a-InGaZnO₄ model prepared by cooling at 270 K/ps, O atom (bonded to 2 In and 2 Zn; 3.84 Å from the defect) at interstitial H (charge -1; as a hydroxyl; nearest metals Zn at 2.4 Å, Zn at 2.5 Å, Ga at 2.5 Å, Zn at 2.9 Å and Zn at 3.1 Å)
functional: r2SCAN
remark: such values missed their lab check; a learned potential made the glass; metals trap two of the electrons, and in HSE06 such forms are almost never as stable as charge +1
¹⁷O QCC (C_Q): -3.50 MHz
quadrupolar asymmetry parameter η_Q: 0.82